Simulation summary

## tetragonal Bi2WO6 (bismuth tungstate) (P42/mnm)
DFT-r2SCAN results
volumetric mass density: 8.83 g/cm^3
observed: Bi2WO6 (Pca21): density = 9.5 g/cm³

## Ce3Co11B4 (P6/mmm)
DFT-r2SCAN results
volumetric mass density: 8.61 g/cm^3

## monoclinic GeCl2 (germanium dichloride) (C2/c)
r2SCAN+rVV10 results
remark: elastically unstable
volumetric mass density: 3.02 g/cm^3

## SrPtGaGe2 (I-4m2)
DFT-r2SCAN results
volumetric mass density: 8.19 g/cm^3

## cubic AgHfF6 (Fm-3m)
DFT-r2SCAN results
volumetric mass density: 4.47 g/cm^3

## orthorhombic TiIrGe (Ima2)
DFT-r2SCAN results
volumetric mass density: 11.5 g/cm^3

## orthorhombic Ca2Ni3Cu4 (Fmmm)
DFT-r2SCAN results
remark: elastically unstable
volumetric mass density: 6.44 g/cm^3

## orthorhombic Fe5Ga3Si2 (Cmcm)
DFT-r2SCAN results
volumetric mass density: 6.87 g/cm^3

## tetragonal SrLa(AsO4)2 (I-4)
DFT-r2SCAN results
volumetric mass density: 5.13 g/cm^3

## monoclinic Ba8RhPtAg2 (P2/m)
DFT-r2SCAN results
volumetric mass density: 4.76 g/cm^3

## orthorhombic In (indium) (Cmcm)
DFT-r2SCAN results
volumetric mass density: 7.15 g/cm^3
observed: In (face-centred tetragonal, I4/mmm): density = 7.31 g/cm³ (293 K)

## orthorhombic Cs5Cu3I2Cl6 (Cmcm)
r2SCAN+rVV10 results
volumetric mass density: 4.23 g/cm^3